DFT results

## Zr$_2$NiIn (P4/mmm)
PET-OMat-S (machine-learned potential) results
elastic constant C44: 35.00 GPa
Poisson's ratio (Hill average): 0.386
longitudinal speed of sound in a polycrystal: 4.248 km/s
transverse speed of sound in a polycrystal: 1.833 km/s
elastic Debye temperature: 230.0 K

## NbRh5 (Cmmm)
LDA results
density of states within about 0.2 eV of the Fermi level: 0.840 states/eV per atom